Simulation summary

* TiPt2S2Se4 (space group P3m1): HSE06+D3(BJ) (remark: doubtful: it includes the strain energy of another functional's geometry) E_form -0.75 eV per atom
* InGa3Al4N8 (space group R3m): DFT-LDA (remark: doubtful: it includes the strain energy of another functional's geometry) E_form -1.30 eV per atom
* ScHfNi4Al2 (space group P-6m2): RPA@r2SCAN E_form -0.57 eV per atom
* ZnIn2GeO6 (space group R3): WC (remark: doubtful: it includes the strain energy of another functional's geometry) E_form -1.61 eV per atom
* ZrMnCoSn (space group F-43m): DFT-LDA E_form -0.26 eV per atom
* Ti2Ag3 (space group P4/nmm): PET-OMat-S (machine-learned potential) E_form 0.01 eV per atom
* Ag3Ge (space group Pm-3m): RPA@r2SCAN E_form 0.16 eV per atom
* Ru4PtGa5 (space group P4/mmm): GGA-PBEsol E_form -0.38 eV per atom
* NaLiPb2Cl6 (space group R3): DFT-LDA (remark: doubtful: it includes the strain energy of another functional's geometry) E_form -1.55 eV per atom
* Sr2Al2O5 (space group P4/mmm): GGA-PBEsol E_form -3.01 eV per atom
* Cu6Si2O7 (space group P2/c): optB88-vdW (remark: doubtful: it includes the strain energy of another functional's geometry) E_form -1.29 eV per atom
* FeTl2 (space group I41/amd): r²SCAN (remark: doubtful: it includes the strain energy of another functional's geometry) E_form 0.53 eV per atom
* Nb4AlSn (space group I422): GGA-PBEsol E_form -0.05 eV per atom
* CdHg4S2Se3 (space group Imm2): PET-MAD-S 1.6 (machine-learned potential) E_form -0.34 eV per atom
* TiFe5B2 (space group Immm): RPA@PBEsol (remark: doubtful: it includes the strain energy of another functional's geometry) E_form -0.22 eV per atom
* In3PSb2 (space group P4/mmm): r²SCAN E_form 0.20 eV per atom